crystal	case	method	remark	electron affinity (EA) [eV]
BN	sheet	r2SCAN+D3(BJ)	-	0.80
Hf2TiSe6	sheet, uniaxial strain ε_xx = -1%, x ∥ shortest lattice vector	r2SCAN meta-GGA	-	5.33
SnGeSe4	sheet	DFT-LDA	-	5.87
GeS	sheet, at the lattice parameters of GeSe	PBE+SOC	-	3.47
Sb4Se5S	sheet, +0.8% uniaxial strain in its plane, at right angles to a shortest lattice vector	PBE0@PBE	-	4.20
Mo3Se5Te	sheet	vdW-DF-cx	doubtful	3.89
BO2N	sheet, ΔL/L_0 = +1% along the in-plane direction orthogonal to a shortest lattice vector, other dimensions clamped	PBE0@PBE	doubtful	5.82
InGa5Te6	sheet	PBEsol+D3(BJ)	-	3.64
HfZrS2Se2	sheet, +2% equibiaxial in-plane strain	r2SCAN meta-GGA	-	5.17
GeNBr	sheet	DFT (PBE)	-	4.95
WSTe	sheet	HSE06 hybrid DFT	doubtful	2.83
In2Ga2SSe3	sheet, +0.75% equibiaxial in-plane strain	RPBE	doubtful	3.84
SnO	sheet	DFT-LDA	doubtful: it relaxed to a cell whose proportions differ from the given one's by over 8%	3.28
HfS2	sheet	HSEsol	-	4.94
GeSb2S4	sheet	PW91	doubtful	5.09
InCl3	sheet	DFT (PBEsol)	-	4.17
PbO	sheet, in-plane uniaxial ε = -3%, ⊥ shortest lattice translation	rSCAN	-	1.91
CrGeTe3	sheet	HSE03	-	4.26
AgBiCl4	sheet, at the lattice parameters of NaBiCl4	r2SCAN meta-GGA	-	4.53
Sb2Se3	sheet	HSE06 hybrid DFT	-	4.63
Bi2BrICl4	sheet, +1.5% equibiaxial in-plane strain	RPBE	doubtful	4.37
Sb2SeTe2	sheet	DFT (PBE)	-	4.41
ordered InSe0.5S0.5	sheet	revTPSS	doubtful	4.43
WMoS4	sheet	vdW-DF	-	4.36